DFT results

When HgPbSe2 (P-4m2) (on the lattice of HgPbS2) is calculated with r²SCAN+rVV10, the computed band gap Eg is 0.18 eV.

When cubic Co2LiSi (Fm-3m, cubic) (same cell size and shape as Co2FeSi) is calculated with PET-OMat-S (machine-learned potential), the aggregate compressional wave velocity VP is 6.404 km s⁻¹, the isotropic aggregate VS is 3.941 km s⁻¹ and the Debye temperature ΘD from the average sound velocity is 580.6 K.

We ran SevenNet-l3i5 (machine-learned potential) on tetragonal Ba2Cu2CoO2Se2 (I4/mmm, tetragonal) and found that its single-crystal elastic constant C44 is 24.54 GPa, its Poisson's ratio νH in the Hill approximation is 0.327, its aggregate compressional wave velocity VP is 3.853 km s⁻¹, its isotropic aggregate VS is 1.954 km s⁻¹ and its Debye temperature ΘD from the average sound velocity is 245.4 K.

We ran MS-PBEl on cubic MoCl3 (Pm-3m, cubic) (1.5 GPa) and found that its average DOS within approximately ±0.2 eV of the Fermi level is 1.133 states/eV per atom and its mean Fermi speed is 3.624 10⁵ m/s.

We ran LDA on trigonal CoPtNiSi6 (P3m1, trigonal) and found that its computed band gap Eg is 0.00 eV.

When tetragonal BaLa5Te8 (I-4, tetragonal) is calculated with PBEsol, the average DOS within approximately ±0.4 eV of the Fermi level is 0.646 states/eV per atom, the Voigt–Reuss–Hill shear modulus is 29.24 GPa, the Young's modulus (Voigt–Reuss–Hill average) is 74.26 GPa, the single-crystal elastic constant C11 is 101.7 GPa, the single-crystal elastic constant C12 is 30.28 GPa and the single-crystal elastic constant C13 is 28.17 GPa.

When tetragonal La2Ni4ZnAl3 (P-4m2, tetragonal) is calculated with vdW-DF (remark: doubtful: it includes the strain energy of another functional's geometry), the E_form is -0.50 eV/atom.

We ran PBEsol on rhombohedral AgGaS2 (R-3m, rhombohedral) (under +1.5% shear between [11-20] and [1-100]) (remark: doubtful) and found that its harmonic mean of the directional hole effective masses is 0.557 mₑ.

We ran HSE06 on cubic La3Cu3Bi4 (I-43d, cubic) (uniaxial [110] strain of -1%) and found that its computed lowest direct bandgap is 0.575 eV.

When monoclinic YSc2Hf3N6 (C2/m, monoclinic) (+3% equibiaxial strain in (010)) is calculated with PBEsol, the computed band gap Eg is 0.00 eV.

When monoclinic Ag2HgSnS3Se (Pm, monoclinic) is calculated with MS0 (remark: doubtful), the refractive index at a wavelength of 589 nm is 2.512.

When rhombohedral ZnInPS (R3m, rhombohedral) is calculated with r2SCAN, the Debye temperature ΘD from the average sound velocity is 318.9 K.

We ran r2SCAN on hexagonal La3CoGa5 (P-62m, hexagonal) and found that its average DOS within approximately ±0.2 eV of the Fermi level is 0.602 states/eV per atom.

When monoclinic In2Ga2Sb3As (Pm, monoclinic) is calculated with PBEsol, the lowest zone-center optical phonon frequency (negative if imaginary) is 33.58 cm^-1.

We ran vdW-DF3-opt1 on tetragonal WTi8 (I4/mmm, tetragonal) (remark: doubtful: it includes the strain energy of another functional's geometry) and found that its E_form is 0.07 eV/atom.

When tetragonal ordered Sn0.5Ge0.5O2 (I41/amd, tetragonal) is calculated with SCAN+rVV10, the V/N is 11.4 Å³/atom.

We ran PBEsol on Mn5Co (Cmmm) (remark: doubtful: a reported test of magnetic order or of stability may not show what is said of it) and found that its net magnetic moment μ is 0.00 Bohr magnetons per atom.

When Y3Ru2Pb (P4/mmm) is calculated with WC, the computed band gap Eg is 0.00 eV.

We ran SevenNet-0 (machine-learned potential) on tetragonal SrAl2ZrO6 (P4/mmm, tetragonal) and found that its single-crystal elastic constant C44 is 110.2 GPa, its Poisson's ratio νH in the Hill approximation is 0.270, its aggregate compressional wave velocity VP is 8.109 km s⁻¹, its isotropic aggregate VS is 4.551 km s⁻¹ and its Debye temperature ΘD from the average sound velocity is 691.3 K.

When orthorhombic RhAlCu2 (Pmm2, orthorhombic) is calculated with r2SCAN, the d_max from Rh to its first coordination shell is 2.736 angstrom.

We ran HISS+SOC on C4H9Cl2F3O3PSSb (P21/c) and found that its computed band gap Eg is 5.60 eV.

When orthorhombic InGa2P2Sb (Imm2, orthorhombic) (+0.5% equibiaxial strain in (010)) is calculated with PBEsol, the average DOS within approximately ±0.2 eV of the Fermi level is 0.018 states/eV per atom, the strain energy Es is 0.442 meV per atom and the average in-plane stress (σxx + σyy)/2 (tensile > 0) is 0.662 GPa.

We ran MACE-MPA-0 (machine-learned potential) on monoclinic CaTiN2O8 (C2/m, monoclinic) and found that its E_form is -1.34 eV/atom.

When tetragonal ordered In2.5Ga0.5Te4 (I-4, tetragonal) (uniaxial [001] strain of -1.5%) is calculated with r2SCAN, the mean transverse strain ε_trans is 0.461 %.